First-principles data

Be1 Te2 Zn1 [R3m], biaxially strained by +1.2% in the (0001) plane
functional: MACE-MPA-0 (machine-learned potential)
strain energy E<sub>s</sub>: 2.771 meV per atom
mean biaxial stress (tension positive): 1.384 GPa